1. AgAu2Cu2Pd2 [C2/m, monoclinic]: DFT (r2SCAN) ratio of absorption cross-section to particle volume for a small sphere suspended in water at wavelengths of 400 to 700 nm 22 μm²/μm³, ratio of absorption cross-section to particle volume for a small sphere suspended in water at wavelengths of 700 to 1350 nm 5.0 μm²/μm³
2. SiSr2Zn3 [Fmmm, orthorhombic]: DFT (r2SCAN) ratio of absorption cross-section to particle volume for a small sphere suspended in water at wavelengths of 400 to 700 nm 32 μm²/μm³, ratio of absorption cross-section to particle volume for a small sphere suspended in water at wavelengths of 700 to 1350 nm 5.7 μm²/μm³
3. TiRuRhIr [Pmmm]: DFT (r2SCAN) ratio of absorption cross-section to particle volume for a small sphere suspended in water at wavelengths of 400 to 700 nm 6.8 μm²/μm³, ratio of absorption cross-section to particle volume for a small sphere suspended in water at wavelengths of 700 to 1350 nm 3.6 μm²/μm³
4. TiV8 [I4/mmm, tetragonal]: DFT (r2SCAN) ratio of absorption cross-section to particle volume for a small sphere suspended in water at wavelengths of 400 to 700 nm 11 μm²/μm³, ratio of absorption cross-section to particle volume for a small sphere suspended in water at wavelengths of 700 to 1350 nm 4.6 μm²/μm³
5. Ni2NbGa [P63/mmc]: DFT (r2SCAN) ratio of absorption cross-section to particle volume for a small sphere suspended in water at wavelengths of 400 to 700 nm 8.2 μm²/μm³, ratio of absorption cross-section to particle volume for a small sphere suspended in water at wavelengths of 700 to 1350 nm 3.2 μm²/μm³
6. MgTiNb [P4/nmm]: DFT (r2SCAN) ratio of absorption cross-section to particle volume for a small sphere suspended in water at wavelengths of 400 to 700 nm 14 μm²/μm³, ratio of absorption cross-section to particle volume for a small sphere suspended in water at wavelengths of 700 to 1350 nm 3.6 μm²/μm³
7. AlSnZn [P4/nmm, tetragonal]: DFT (r2SCAN) ratio of absorption cross-section to particle volume for a small sphere suspended in water at wavelengths of 400 to 700 nm 3.9 μm²/μm³, ratio of absorption cross-section to particle volume for a small sphere suspended in water at wavelengths of 700 to 1350 nm 1.4 μm²/μm³
8. CuPt4Zn8 [Pmm2, orthorhombic]: DFT (r2SCAN) ratio of absorption cross-section to particle volume for a small sphere suspended in water at wavelengths of 400 to 700 nm 18 μm²/μm³, ratio of absorption cross-section to particle volume for a small sphere suspended in water at wavelengths of 700 to 1350 nm 4.8 μm²/μm³
9. PtSb5Ti10 [I422, tetragonal]: DFT (r2SCAN) ratio of absorption cross-section to particle volume for a small sphere suspended in water at wavelengths of 400 to 700 nm 16 μm²/μm³, ratio of absorption cross-section to particle volume for a small sphere suspended in water at wavelengths of 700 to 1350 nm 5.7 μm²/μm³
10. La4Y3S8 [C2/m]: r2SCAN+rVV10 ratio of absorption cross-section to particle volume for a small sphere suspended in water at wavelengths of 400 to 700 nm 19 μm²/μm³, ratio of absorption cross-section to particle volume for a small sphere suspended in water at wavelengths of 700 to 1350 nm 32 μm²/μm³
11. Co2O7Pd2 [Fd-3m, cubic]: r2SCAN+U ratio of absorption cross-section to particle volume for a small sphere suspended in water at wavelengths of 400 to 700 nm 7.1 μm²/μm³, ratio of absorption cross-section to particle volume for a small sphere suspended in water at wavelengths of 700 to 1350 nm 8.6 μm²/μm³
12. MgRhCuGa [Pmmm]: DFT (r2SCAN) ratio of absorption cross-section to particle volume for a small sphere suspended in water at wavelengths of 400 to 700 nm 22 μm²/μm³, ratio of absorption cross-section to particle volume for a small sphere suspended in water at wavelengths of 700 to 1350 nm 6.3 μm²/μm³
13. Y3PtAl3Sn2 [P-62m]: DFT (r2SCAN) ratio of absorption cross-section to particle volume for a small sphere suspended in water at wavelengths of 400 to 700 nm 11 μm²/μm³, ratio of absorption cross-section to particle volume for a small sphere suspended in water at wavelengths of 700 to 1350 nm 4.3 μm²/μm³
14. MgRh2Zn3 [P21/m, monoclinic]: DFT (r2SCAN) ratio of absorption cross-section to particle volume for a small sphere suspended in water at wavelengths of 400 to 700 nm 20 μm²/μm³, ratio of absorption cross-section to particle volume for a small sphere suspended in water at wavelengths of 700 to 1350 nm 5.5 μm²/μm³
15. La4Pt [I4/m, tetragonal]: DFT (r2SCAN) ratio of absorption cross-section to particle volume for a small sphere suspended in water at wavelengths of 400 to 700 nm 20 μm²/μm³, ratio of absorption cross-section to particle volume for a small sphere suspended in water at wavelengths of 700 to 1350 nm 4.1 μm²/μm³
16. AuGa2Sc [Cmcm, orthorhombic]: DFT (r2SCAN) ratio of absorption cross-section to particle volume for a small sphere suspended in water at wavelengths of 400 to 700 nm 11 μm²/μm³, ratio of absorption cross-section to particle volume for a small sphere suspended in water at wavelengths of 700 to 1350 nm 4.2 μm²/μm³
17. HfPtSi2 [Cmcm, orthorhombic]: DFT (r2SCAN) ratio of absorption cross-section to particle volume for a small sphere suspended in water at wavelengths of 400 to 700 nm 15 μm²/μm³, ratio of absorption cross-section to particle volume for a small sphere suspended in water at wavelengths of 700 to 1350 nm 4.2 μm²/μm³
18. CoAl3 [Pnma]: DFT (r2SCAN) ratio of absorption cross-section to particle volume for a small sphere suspended in water at wavelengths of 400 to 700 nm 8.9 μm²/μm³, ratio of absorption cross-section to particle volume for a small sphere suspended in water at wavelengths of 700 to 1350 nm 4.3 μm²/μm³
19. Ga2SiTa5 [I4/mcm, tetragonal]: DFT (r2SCAN) ratio of absorption cross-section to particle volume for a small sphere suspended in water at wavelengths of 400 to 700 nm 13 μm²/μm³, ratio of absorption cross-section to particle volume for a small sphere suspended in water at wavelengths of 700 to 1350 nm 4.6 μm²/μm³
20. MgNbSc2 [Cmmm, orthorhombic]: DFT (r2SCAN) ratio of absorption cross-section to particle volume for a small sphere suspended in water at wavelengths of 400 to 700 nm 18 μm²/μm³, ratio of absorption cross-section to particle volume for a small sphere suspended in water at wavelengths of 700 to 1350 nm 5.3 μm²/μm³
21. Ba5SrZn4 [P4/mmm, tetragonal]: DFT (r2SCAN) ratio of absorption cross-section to particle volume for a small sphere suspended in water at wavelengths of 400 to 700 nm 44 μm²/μm³, ratio of absorption cross-section to particle volume for a small sphere suspended in water at wavelengths of 700 to 1350 nm 7.7 μm²/μm³
22. BaCu5In2 [Immm, orthorhombic]: DFT (r2SCAN) ratio of absorption cross-section to particle volume for a small sphere suspended in water at wavelengths of 400 to 700 nm 25 μm²/μm³, ratio of absorption cross-section to particle volume for a small sphere suspended in water at wavelengths of 700 to 1350 nm 3.5 μm²/μm³
23. BiRhTe [Pmn21, orthorhombic]: DFT (r2SCAN) ratio of absorption cross-section to particle volume for a small sphere suspended in water at wavelengths of 400 to 700 nm 10 μm²/μm³, ratio of absorption cross-section to particle volume for a small sphere suspended in water at wavelengths of 700 to 1350 nm 2.6 μm²/μm³
24. Ni5Zn6 [Immm, orthorhombic]: DFT (r2SCAN) ratio of absorption cross-section to particle volume for a small sphere suspended in water at wavelengths of 400 to 700 nm 25 μm²/μm³, ratio of absorption cross-section to particle volume for a small sphere suspended in water at wavelengths of 700 to 1350 nm 4.7 μm²/μm³